Computed values

We ran transition-state theory with Eckart tunneling on r²SCAN-D4//ωB97X-D3(BJ) on the gas-phase abstraction Pt(MeCp)(CH3)3 + CH3 → Pt(cyclo[C(CH2)CHCHCHCH])(CH3)3 + CH4 (remark: not checked against measurements) and found that its log10 of the high-pressure-limit rate constant (cm³ molecule⁻¹ s⁻¹) at 100 °C is -16.0, its log10 of the high-pressure-limit rate constant (cm³ molecule⁻¹ s⁻¹) at 200 °C is -15.5, its log10 of the high-pressure-limit rate constant (cm³ molecule⁻¹ s⁻¹) at 300 °C is -15.1 and its log10 of the high-pressure-limit rate constant (cm³ molecule⁻¹ s⁻¹) at 400 °C is -14.8.
When the gas-phase protolysis Ir(EtCp)(chd) + HCl → Ir(chd)Cl + EtCpH (EtCpH: 1-ethylcyclopentadiene, chd: 1,3-cyclohexadiene) is calculated with transition-state theory with Eckart tunneling on ωB97M-V//ωB97X-D3(BJ) (remark: this method missed its lab check on rates), the log10 of the high-pressure-limit rate constant (cm³ molecule⁻¹ s⁻¹) at 100 °C is -30.2, the log10 of the high-pressure-limit rate constant (cm³ molecule⁻¹ s⁻¹) at 200 °C is -26.6, the log10 of the high-pressure-limit rate constant (cm³ molecule⁻¹ s⁻¹) at 300 °C is -24.3 and the log10 of the high-pressure-limit rate constant (cm³ molecule⁻¹ s⁻¹) at 400 °C is -22.7.
When the gas-phase reaction HF + cyclo[OSiH2OSiH2] → HOSiH2OSiH2F (second reactant: a molecular model of a siloxane ring of two Si; surface modeled: silica) is calculated with transition-state theory with Eckart tunneling on CCSD(T)//ωB97X-D3(BJ) (remark: not checked against measurements), the log10 of the high-pressure-limit rate constant (cm³ molecule⁻¹ s⁻¹) at 100 °C is -17.7, the log10 of the high-pressure-limit rate constant (cm³ molecule⁻¹ s⁻¹) at 200 °C is -16.7, the log10 of the high-pressure-limit rate constant (cm³ molecule⁻¹ s⁻¹) at 300 °C is -15.9 and the log10 of the high-pressure-limit rate constant (cm³ molecule⁻¹ s⁻¹) at 400 °C is -15.4.
We ran transition-state theory with Eckart tunneling on PW6B95-D3(BJ)//ωB97X-D3(BJ) on the gas-phase oxidative addition Ru(dmbd)(CO)2 + CH3OH → RuH(CH3O)(dmbd)(CO)2 (dmbd: 2,3-dimethylbutadiene) (remark: the same calculation in ωB97M-V missed its lab check on rates; part of the path wasn't followed, so the barrier may be higher; may be far slower at low pressure) and found that its log10 of the high-pressure-limit rate constant (cm³ molecule⁻¹ s⁻¹) at 100 °C is -27.9, its log10 of the high-pressure-limit rate constant (cm³ molecule⁻¹ s⁻¹) at 200 °C is -25.3, its log10 of the high-pressure-limit rate constant (cm³ molecule⁻¹ s⁻¹) at 300 °C is -23.5 and its log10 of the high-pressure-limit rate constant (cm³ molecule⁻¹ s⁻¹) at 400 °C is -22.2.
When CuI + H₂ → CuH₂I (gas phase, oxidative addition) is calculated with transition-state theory with Eckart tunneling on CCSD(T)//ωB97X-D3(BJ) (remark: the same calculation in ωB97M-V missed its lab check on rates; a large T1 diagnostic; needs a change of spin, so may be far slower; may be far slower at low pressure; a path in another spin may be far faster; its basis overbinds saddles with such heavy atoms, so the barrier is probably too low), the log₁₀ k∞ at 100 °C (triplet PES, k∞ in cm³ molec⁻¹ s⁻¹) is -56.2, the log₁₀ k∞ at 200 °C (triplet PES, k∞ in cm³ molec⁻¹ s⁻¹) is -46.5, the log₁₀ k∞ at 300 °C (triplet PES, k∞ in cm³ molec⁻¹ s⁻¹) is -40.1 and the log₁₀ k∞ at 400 °C (triplet PES, k∞ in cm³ molec⁻¹ s⁻¹) is -35.6.
When the gas-phase oxygen transfer MoI4 + N2O → MoOI4 + N2 is calculated with transition-state theory with Eckart tunneling on PBE0-D3(BJ)//ωB97X-D3(BJ) (remark: the same calculation in ωB97M-V missed its lab check on rates; spin-contaminated; needs a change of spin, so may be far slower; a path in another spin may be far faster), the log10 of the high-pressure-limit rate constant (cm³ molecule⁻¹ s⁻¹) for the singlet pathway at 100 °C is -32.1, the log10 of the high-pressure-limit rate constant (cm³ molecule⁻¹ s⁻¹) for the singlet pathway at 200 °C is -28.3, the log10 of the high-pressure-limit rate constant (cm³ molecule⁻¹ s⁻¹) for the singlet pathway at 300 °C is -25.6 and the log10 of the high-pressure-limit rate constant (cm³ molecule⁻¹ s⁻¹) for the singlet pathway at 400 °C is -23.7.
We ran transition-state theory with Eckart tunneling on ωB97M-V//ωB97X-D3(BJ) on the gas-phase ligand exchange Pt(MeCp)(CH3)3 + SiH3N(CH3)2 → Pt(N(CH3)2)(MeCp)(CH3)2 + SiH3CH3 (remark: not checked against measurements) and found that its log10 of the high-pressure-limit rate constant (cm³ molecule⁻¹ s⁻¹) at 100 °C is -43.7, its log10 of the high-pressure-limit rate constant (cm³ molecule⁻¹ s⁻¹) at 200 °C is -38.2, its log10 of the high-pressure-limit rate constant (cm³ molecule⁻¹ s⁻¹) at 300 °C is -34.6 and its log10 of the high-pressure-limit rate constant (cm³ molecule⁻¹ s⁻¹) at 400 °C is -32.0.
When the gas-phase abstraction Ru(dmbd)(CO)3 + H → Ru(CH3C(CH2)C(CH2)CH2)(CO)3 + H2 (dmbd: 2,3-dimethylbutadiene) is calculated with transition-state theory with Eckart tunneling on r²SCAN-D4//ωB97X-D3(BJ) (remark: not checked against measurements), the log10 of the high-pressure-limit rate constant (cm³ molecule⁻¹ s⁻¹) at 100 °C is -11.4, the log10 of the high-pressure-limit rate constant (cm³ molecule⁻¹ s⁻¹) at 200 °C is -11.2, the log10 of the high-pressure-limit rate constant (cm³ molecule⁻¹ s⁻¹) at 300 °C is -11.1 and the log10 of the high-pressure-limit rate constant (cm³ molecule⁻¹ s⁻¹) at 400 °C is -11.0.
We ran transition-state theory with Eckart tunneling on ωB97M-V//ωB97X-D3(BJ) on the gas-phase conversion of SiHCl₃ to SiCl₃OCH₃ via protonolysis by CH₃OH with release of H₂ (remark: this method missed its lab check on rates) and found that its log10 of the high-pressure-limit rate constant (cm³ molecule⁻¹ s⁻¹) at 100 °C is -30.1, its log10 of the high-pressure-limit rate constant (cm³ molecule⁻¹ s⁻¹) at 200 °C is -26.9, its log10 of the high-pressure-limit rate constant (cm³ molecule⁻¹ s⁻¹) at 300 °C is -24.7 and its log10 of the high-pressure-limit rate constant (cm³ molecule⁻¹ s⁻¹) at 400 °C is -23.1.
When the gas-phase ligand exchange NbH3Cp2 + SiH3N(CH3)2 → NbH2(N(CH3)2)Cp2 + SiH4 is calculated with transition-state theory with Eckart tunneling on ωB97M-V//ωB97X-D3(BJ) (remark: not checked against measurements), the log10 of the high-pressure-limit rate constant (cm³ molecule⁻¹ s⁻¹) at 100 °C is -38.6, the log10 of the high-pressure-limit rate constant (cm³ molecule⁻¹ s⁻¹) at 200 °C is -33.9, the log10 of the high-pressure-limit rate constant (cm³ molecule⁻¹ s⁻¹) at 300 °C is -30.9 and the log10 of the high-pressure-limit rate constant (cm³ molecule⁻¹ s⁻¹) at 400 °C is -28.7.
We ran transition-state theory with Eckart tunneling on r²SCAN-D4//ωB97X-D3(BJ) on the gas-phase reaction HfCpCl3 + cyclo[NHSiH2NHSiH2] → Hf(cyclo[NSiH2NHSiH2])Cl3 + CpH (second reactant: a molecular model of a silazane ring of two Si; surface modeled: silicon nitride) (remark: not checked against measurements; a structure keeps a stray imaginary mode) and found that its log10 of the high-pressure-limit rate constant (cm³ molecule⁻¹ s⁻¹) at 100 °C is -28.6, its log10 of the high-pressure-limit rate constant (cm³ molecule⁻¹ s⁻¹) at 200 °C is -26.0, its log10 of the high-pressure-limit rate constant (cm³ molecule⁻¹ s⁻¹) at 300 °C is -24.2 and its log10 of the high-pressure-limit rate constant (cm³ molecule⁻¹ s⁻¹) at 400 °C is -22.9.
We ran transition-state theory with Eckart tunneling on r²SCAN-D4//ωB97X-D3(BJ) on the vapor-phase ligand metathesis of BCl₃ with AlH₃ giving BHCl₂ and AlH₂Cl (remark: not checked against measurements; in ωB97M-V at 300 °C it's limited by collisions, so only an upper bound; overstated, as the saddle lies below the reactants; a second search found a slower path, over a saddle) and found that its log10 of the high-pressure-limit rate constant (cm³ molecule⁻¹ s⁻¹) at 100 °C is -9.3, its log10 of the high-pressure-limit rate constant (cm³ molecule⁻¹ s⁻¹) at 200 °C is -9.3, its log10 of the high-pressure-limit rate constant (cm³ molecule⁻¹ s⁻¹) at 300 °C is -9.3 and its log10 of the high-pressure-limit rate constant (cm³ molecule⁻¹ s⁻¹) at 400 °C is -9.2.
When the homogeneous gas reaction WOF₄ + H₂O → W(OH)₂F₄ (addition route) is calculated with transition-state theory with Eckart tunneling on PBE0-D3(BJ)//ωB97X-D3(BJ) (ωB97X-V for some structures) (remark: not checked against measurements; may be far slower at low pressure), the log10 of the high-pressure-limit rate constant (cm³ molecule⁻¹ s⁻¹) at 100 °C is -21.7, the log10 of the high-pressure-limit rate constant (cm³ molecule⁻¹ s⁻¹) at 200 °C is -20.0, the log10 of the high-pressure-limit rate constant (cm³ molecule⁻¹ s⁻¹) at 300 °C is -18.8 and the log10 of the high-pressure-limit rate constant (cm³ molecule⁻¹ s⁻¹) at 400 °C is -17.9.
When CoCl₂ + SiH₄ → CoH(SiH₃)Cl₂ (gas phase, oxidative addition) is calculated with transition-state theory with Eckart tunneling on PBE0-D3(BJ)//ωB97X-D3(BJ) (remark: the same calculation in ωB97M-V missed its lab check on rates; a lower saddle may exist; part of the path wasn't followed, so the barrier may be higher; needs a change of spin, so may be far slower; may be far slower at low pressure; a path in another spin may be far faster), the log10 of the rate constant in cm³ molecule⁻¹ s⁻¹ (100 °C, sextet path, high-pressure limit) is -61.3, the log10 of the rate constant in cm³ molecule⁻¹ s⁻¹ (200 °C, sextet path, high-pressure limit) is -50.7, the log10 of the rate constant in cm³ molecule⁻¹ s⁻¹ (300 °C, sextet path, high-pressure limit) is -43.7 and the log10 of the rate constant in cm³ molecule⁻¹ s⁻¹ (400 °C, sextet path, high-pressure limit) is -38.8.
When the gas-phase abstraction Ru(EtCp)(dmpd) + H → Ru(CH3C(CH2)CHC(CH2)CH2)(EtCp) + H2 (dmpd: 2,4-dimethylpentadienyl) is calculated with transition-state theory with Eckart tunneling on ωB97M-V//ωB97X-D3(BJ) (remark: not checked against measurements), the log10 of the high-pressure-limit rate constant (cm³ molecule⁻¹ s⁻¹) at 100 °C is -14.6, the log10 of the high-pressure-limit rate constant (cm³ molecule⁻¹ s⁻¹) at 200 °C is -13.9, the log10 of the high-pressure-limit rate constant (cm³ molecule⁻¹ s⁻¹) at 300 °C is -13.3 and the log10 of the high-pressure-limit rate constant (cm³ molecule⁻¹ s⁻¹) at 400 °C is -12.9.
We ran transition-state theory with Eckart tunneling on PBE0-D3(BJ)//ωB97X-D3(BJ) on the gas-phase reaction of MoCl₅ with (CH₃)₂NNH₂ to form Mo(CH₃N(CH₃)NH)Cl₄ by proton transfer and HCl elimination (remark: the same calculation in ωB97M-V missed its lab check on rates; overstated, as the saddle lies below the reactants) and found that its log10 of the high-pressure-limit rate constant (cm³ molecule⁻¹ s⁻¹) at 100 °C is -9.8, its log10 of the high-pressure-limit rate constant (cm³ molecule⁻¹ s⁻¹) at 200 °C is -10.9, its log10 of the high-pressure-limit rate constant (cm³ molecule⁻¹ s⁻¹) at 300 °C is -11.7 and its log10 of the high-pressure-limit rate constant (cm³ molecule⁻¹ s⁻¹) at 400 °C is -12.3.
We ran transition-state theory with Eckart tunneling on PW6B95-D3(BJ)//ωB97X-D3(BJ) on the gas-phase abstraction pathway from WO₂Cl₂ + CH₃ to WO₂Cl + CH₃Cl (remark: not checked against measurements; strong spin-orbit coupling is left out) and found that its log10 of the high-pressure-limit rate constant (cm³ molecule⁻¹ s⁻¹) at 100 °C is -21.0, its log10 of the high-pressure-limit rate constant (cm³ molecule⁻¹ s⁻¹) at 200 °C is -18.7, its log10 of the high-pressure-limit rate constant (cm³ molecule⁻¹ s⁻¹) at 300 °C is -17.4 and its log10 of the high-pressure-limit rate constant (cm³ molecule⁻¹ s⁻¹) at 400 °C is -16.6.
We ran transition-state theory with Eckart tunneling on ωB97M-V//ωB97X-D3(BJ) on the vapor-phase ligand metathesis of SnCl₄ with Al(C₂H₅)₃ giving Sn(C₂H₅)Cl₃ and Al(C₂H₅)₂Cl (remark: not checked against measurements; overstated, as the saddle lies below the reactants) and found that its log10 of the high-pressure-limit rate constant (cm³ molecule⁻¹ s⁻¹) at 100 °C is -14.2, its log10 of the high-pressure-limit rate constant (cm³ molecule⁻¹ s⁻¹) at 200 °C is -14.5, its log10 of the high-pressure-limit rate constant (cm³ molecule⁻¹ s⁻¹) at 300 °C is -14.6 and its log10 of the high-pressure-limit rate constant (cm³ molecule⁻¹ s⁻¹) at 400 °C is -14.7.
When the gas-phase conversion of SiHCl₃ to SiCl₃NHNH₂ via protonolysis by N₂H₄ with release of H₂ is calculated with transition-state theory with Eckart tunneling on CCSD(T)//ωB97X-D3(BJ) (remark: the same calculation in ωB97M-V missed its lab check on rates), the log10 of the high-pressure-limit rate constant (cm³ molecule⁻¹ s⁻¹) at 100 °C is -34.0, the log10 of the high-pressure-limit rate constant (cm³ molecule⁻¹ s⁻¹) at 200 °C is -30.0, the log10 of the high-pressure-limit rate constant (cm³ molecule⁻¹ s⁻¹) at 300 °C is -27.3 and the log10 of the high-pressure-limit rate constant (cm³ molecule⁻¹ s⁻¹) at 400 °C is -25.3.
We ran transition-state theory with Eckart tunneling on ωB97M-V//ωB97X-D3(BJ) on the silylation channel of the gas-phase NbF₅ + SiH₄ reaction leading to Nb(SiH₃)F₄ + HF (remark: not checked against measurements) and found that its log10 of the high-pressure-limit rate constant (cm³ molecule⁻¹ s⁻¹) at 100 °C is -38.1, its log10 of the high-pressure-limit rate constant (cm³ molecule⁻¹ s⁻¹) at 200 °C is -32.7, its log10 of the high-pressure-limit rate constant (cm³ molecule⁻¹ s⁻¹) at 300 °C is -29.1 and its log10 of the high-pressure-limit rate constant (cm³ molecule⁻¹ s⁻¹) at 400 °C is -26.6.
We ran transition-state theory with Eckart tunneling on ωB97M-V//ωB97X-D3(BJ) on the vapor-phase ligand metathesis of SiBr₄ with Al(CH₃)₃ giving SiBr₃CH₃ and Al(CH₃)₂Br (remark: not checked against measurements) and found that its log10 of the high-pressure-limit rate constant (cm³ molecule⁻¹ s⁻¹) at 100 °C is -26.4, its log10 of the high-pressure-limit rate constant (cm³ molecule⁻¹ s⁻¹) at 200 °C is -24.0, its log10 of the high-pressure-limit rate constant (cm³ molecule⁻¹ s⁻¹) at 300 °C is -22.3 and its log10 of the high-pressure-limit rate constant (cm³ molecule⁻¹ s⁻¹) at 400 °C is -21.1.
We ran transition-state theory with Eckart tunneling on PW6B95-D3(BJ)//ωB97X-D3(BJ) on the vapor-phase ligand metathesis of InCl₃ with Al(C₂H₅)₃ giving In(C₂H₅)Cl₂ and Al(C₂H₅)₂Cl (remark: not checked against measurements; in ωB97M-V at 300 °C it's limited by collisions, so only an upper bound; part of the path wasn't followed, so the barrier may be higher; overstated, as the saddle lies below the reactants) and found that its log10 of the high-pressure-limit rate constant (cm³ molecule⁻¹ s⁻¹) at 100 °C is -9.6, its log10 of the high-pressure-limit rate constant (cm³ molecule⁻¹ s⁻¹) at 200 °C is -9.5, its log10 of the high-pressure-limit rate constant (cm³ molecule⁻¹ s⁻¹) at 300 °C is -9.5 and its log10 of the high-pressure-limit rate constant (cm³ molecule⁻¹ s⁻¹) at 400 °C is -9.5.
When the gas-phase abstraction pathway from BBr₃ + SiH₃ to BBr₂ + SiH₃Br is calculated with transition-state theory with Eckart tunneling on PBE0-D3(BJ)//ωB97X-D3(BJ), the log10 of the high-pressure-limit rate constant (cm³ molecule⁻¹ s⁻¹) at 100 °C is -16.1, the log10 of the high-pressure-limit rate constant (cm³ molecule⁻¹ s⁻¹) at 200 °C is -15.6, the log10 of the high-pressure-limit rate constant (cm³ molecule⁻¹ s⁻¹) at 300 °C is -15.2 and the log10 of the high-pressure-limit rate constant (cm³ molecule⁻¹ s⁻¹) at 400 °C is -14.9.
We ran transition-state theory with Eckart tunneling on r²SCAN-D4//ωB97X-D3(BJ) on the gas-phase abstraction Ru(CH2CHCHCH2)(PhEt) + H → Ru(cyclo[C(CHCH3)CHCHCHCHCH])(CH2CHCHCH2) + H2 (PhEt: ethylbenzene) (remark: not checked against measurements) and found that its log10 of the high-pressure-limit rate constant (cm³ molecule⁻¹ s⁻¹) at 100 °C is -9.8, its log10 of the high-pressure-limit rate constant (cm³ molecule⁻¹ s⁻¹) at 200 °C is -10.0, its log10 of the high-pressure-limit rate constant (cm³ molecule⁻¹ s⁻¹) at 300 °C is -10.1 and its log10 of the high-pressure-limit rate constant (cm³ molecule⁻¹ s⁻¹) at 400 °C is -10.1.